1. MgNiP (P-62m): r²SCAN ρλ along the worst axis 23.4 ×10⁻¹⁶ Ω m²
2. Ca3IrN3 (P63/m): r²SCAN ρλ along the worst axis 72.2 ×10⁻¹⁶ Ω m²
3. TiGeVO$_6$ (P4$_2$nm): r2SCAN+U electron effective mass m$_n$* (density of states) 20 m_0, conduction-band effective DOS at 300 K 2.2e+21 cm⁻³, energy of the next same-spin conduction band above the lowest conduction band 0.10 eV, effective hole mass 7.1 m_0, hole DOS effective mass 12 m_0, hole effective density of states (Nv) at 300 K 1e+21 cm⁻³
4. ZrNiTeO$_6$ (P-31c): r2SCAN+U shifted to the HSE06 gap long-wavelength refractive index 2.01, electronic part of the relative permittivity (ε$_{el}$) 4.05, real part of the complex refractive index at 589 nm 2.05, Δn(λ → ∞) 0.133, birefringence at 589 nm 0.140, ν$_d$ 34
5. MoYbO$_4$Cl (P-1): r²SCAN magnitude of the Cl quadrupole coupling constant 9.13 MHz, maximum chlorine nuclear quadrupole resonance (NQR) frequency 4.89 MHz
6. Ti$_2$Tb$_2$O$_5$S$_2$ (I4/mmm): r²SCAN m$_h$ (∥ ab) 0.51 m_0
7. sodium neptunium fluoride Na$_2$NpF$_8$ (I4/mmm): r²SCAN d$_{NN}$(Np–F) 2.11 angstrom, d$_{NN}$(Na–F) 2.39 angstrom
8. RbKAgP (P21/m): r2SCAN+rVV10 d$_{NN}$(Ag–P) 2.44 angstrom, d$_{NN}$(K–P) 3.33 angstrom, d$_{NN}$(Rb–K) 3.40 angstrom
9. Gd$_3$O$_4$Cl (Cmcm): r²SCAN d$_{NN}$(Gd–O) 2.18 angstrom, d$_{NN}$(Gd–Cl) 3.15 angstrom
10. rubidium yttrium neptunium telluride Rb$_3$YNp$_2$Te$_6$ (C2/m): r2SCAN+rVV10 avg. Bader charge (Rb) 0.78 e, avg. Bader charge (Y) 1.88 e, avg. Bader charge (Np) 1.69 e, avg. Bader charge (Te) -1.27 e
11. Sb$_2$P$_3$O$_{12}$ (R-3): r²SCAN per-atom electron population of the occupied O(2p) states 4.9, centroid of the occupied O 2p PDOS (E$_{VBM}$ = 0) -5.04 eV
12. C$_{17}$H$_{11}$Cl$_2$CuN$_3$ (P-1): r2SCAN+rVV10 per-atom electron population of the occupied Cu(3d) states 9.3, centroid of the occupied Cu 3d PDOS (E$_{VBM}$ = 0) -2.35 eV, per-atom electron population of the occupied C(2p) states 2.7, centroid of the occupied C 2p PDOS (E$_{VBM}$ = 0) -5.44 eV, per-atom electron population of the occupied N(2p) states 3.5, centroid of the occupied N 2p PDOS (E$_{VBM}$ = 0) -5.27 eV
13. NaSbTeS (R3m): r²SCAN r²SCAN bandgap excluding SOC 1.37 eV
14. LiSc3I8 (R-3m): r2SCAN+rVV10 Sc 3d projected DOS at the Fermi level (states/eV per Sc atom) 0.91, I 5p projected DOS at the Fermi level (states/eV per I atom) 0.035
15. Hf-Ni-Ru compound Hf$_5$NiRu$_4$ (P4/mmm): r²SCAN d$_{NN}$(Hf–Ni) 2.76 angstrom, d$_{NN}$(Hf–Ru) 2.79 angstrom
16. roterbärite (PdCuBiSe$_3$): r2SCAN + SOC energy separation of the spin-split valence bands 41 meV, conduction-band spin splitting 35 meV
17. Na2PuSnCl8 (P2/m): r2SCAN+U per-atom electron population of the occupied Cl(3p) states 5.5, centroid of the occupied Cl 3p PDOS (E$_{VBM}$ = 0) -3.12 eV
18. potassium lithium iridium hydride K$_2$LiIrH$_6$ (P-3m1): r²SCAN avg. Bader vol. (K) 22.8 Å^3, avg. Bader vol. (Li) 3.5 Å^3, avg. Bader vol. (Ir) 20.5 Å^3, avg. Bader vol. (H) 11.7 Å^3
19. MnCoIrGe (F-43m): r²SCAN elastic shear modulus 79.0 GPa, Young's modulus (Y) 211 GPa, Poisson's ratio 0.34, calculated density 12.1 g/cm³, bulk modulus (K) 216 GPa, elastic anisotropy (universal index) 0.98
20. barium manganese selenide BaMn$_2$Se$_3$ (Cmcm): r2SCAN+rVV10 energy offset ΔE to the next same-spin valence band 0.01 eV
21. Fe4Ni15Ir (P4/mmm): r²SCAN average volume per atom 11.0 Å³ per atom
22. yttrium magnesium platinum silicide Y$_2$MgPt$_4$Si$_3$ (P-4m2): r²SCAN reflectance at a wavelength of 450 nm 40 %, reflectance at a wavelength of 550 nm 44 %, reflectance at a wavelength of 633 nm 51 %, reflectance at a wavelength of 650 nm 53 %
23. Sc-Au-Zn-In compound Sc$_2$Au$_4$ZnIn (R-3m): r²SCAN avg. Bader charge (Sc) 1.67 e, avg. Bader charge (Au) -1.06 e, avg. Bader charge (Zn) 0.46 e, avg. Bader charge (In) 0.46 e
24. SrPdF4 (Fddd): r²SCAN formation energy from the elements -2.76 eV per atom